Calculated properties

formula & symmetry & case & method & remark & result \\
\hline
AlBN$_{2}$ & No. 7 & +1.5% uniaxial strain along [001] & hybrid DFT (HSE06) & - & calculated band gap 3.93 eV \\
La$_{3}$YS$_{6}$ & No. 156 & - & hybrid DFT (HSE06) & - & calculated minimum direct band gap 3.115 eV \\
RbSc$_{2}$F$_{7}$ & No. 65 & - & PET-MAD-S 1.6 (machine-learned potential) & without LO-TO splitting & highest optical phonon frequency at Γ 523 cm-1 \\
HfSn$_{2}$GeO$_{8}$ & No. 35 & - & DFT-PBEsol & - & cell volume per atom 11.5 Å³ per atom \\
TiPdSi & F-43m & - & hybrid DFT (HSE06) & - & calculated minimum direct band gap 2.104 eV \\
CuAu-I ordered InGaAs$_{2}$ & - & - & PET-OMAD-S (machine-learned potential) & - & energy per atom referenced to the P3m1 structure -11.89 meV/atom \\
Cd$_{5}$ZnSeS$_{3}$Te$_{2}$ & No. 8 & -1% biaxial strain in the (010) plane & PET-OMAD-S (machine-learned potential) & - & cell volume per atom 27.0 Å³ per atom \\
Ga$_{4}$S$_{4}$TeSe & No. 44 & - & SOGGA & doubtful: it includes the strain energy of another functional's geometry & formation energy -0.58 eV/atom \\
Fe$_{2}$CoPd$_{3}$ & No. 10 & - & EAM (force field) & - & cell volume per atom 13.3 Å³ per atom \\
beta-MoGe$_{2}$ & No. 139 & - & OFR2 & - & near-Fermi-level density of states (DOS, window half-width ≈ 0.2 eV) 0.201 states/eV per atom; mean Fermi velocity ⟨v$_{F}$⟩ 3.973 10⁵ m/s \\
MgCd$_{2}$HgSSe$_{3}$ & No. 6 & - & GW (G0W0@r²SCAN) & - & calculated band gap 1.50 eV \\
BaSrSi & No. 62 & - & DFT (LDA) & - & formation energy -0.40 eV/atom \\